At the optB86b-vdW level, the (010) surface of W3GeSi5 in Fmm2 (20.5 Å film) (remark: doubtful: it includes the strain energy of another functional's geometry) shows a surface energy of 2.7 J/m². At the PET-OMat-S (machine-learned potential) level, the (11-20) surface of RuPt in P-6m2 (8.2 Å film) shows a surface energy of 2.3 J/m². At the GGA-PBEsol level, the ScTaRuFe (110) surface in P4mm, no. 99 (6.6 Å thick) shows a surface energy of 2.5 J/m². According to PET-OMat-S (machine-learned potential), the (110) surface of zinc monoselenide (ZnSe) (18.3 Å thick) has a surface energy of 0.3 J/m². Measurements on it find a surface energy of 0.6 J/m² ((110) face, fracture energy, fracture experiments). According to GGA-PBEsol, the wolframite-type zinc tungsten oxide (001) surface (10.0 Å thick) (remark: doubtful: it includes the strain energy of another functional's geometry) has a surface energy of 1.2 J/m². According to optB88-vdW, the (001) surface of ReTe2 in Pa-3 (13.1 Å film) (remark: doubtful: it includes the strain energy of another functional's geometry) has a surface energy of 0.8 J/m². According to GGA-PBE, the IrCoSi2 (001) surface in P21, no. 4 (9.2 Å thick) has a surface energy of 1.5 J/m². At the GGA-PBEsol level, the Be3ZnS2Te2 (11-20) surface in R3m, no. 160 (9.6 Å thick) (remark: doubtful: it includes the strain energy of another functional's geometry) shows a surface energy of 0.4 J/m². At the r²SCAN level, the Sn4C3Ge (11-20) surface in R3m, no. 160 (7.5 Å thick) (remark: doubtful: it includes the strain energy of another functional's geometry) shows a surface energy of 1.1 J/m². According to GGA-PBE, the (110) surface of aluminium antimonide (AlSb) (13.1 Å thick) (remark: doubtful: it includes the strain energy of another functional's geometry) has a surface energy of 0.6 J/m². According to GGA-PBEsol, the InGaAsBi (11-20) surface in R3m, no. 160 (6.6 Å thick) has a surface energy of 0.5 J/m². At the PET-MAD-S 1.6 (machine-learned potential) level, the Hg2Zn3S4Se (010) surface in Imm2, no. 44 (7.9 Å thick) shows a surface energy of 0.4 J/m².